| crystal | symmetry | theory | formation energy [eV per atom] |
|---|---|---|---|
| Ni2Ag6In | Immm, no. 71 | r2SCAN+rVV10 | 0.14 |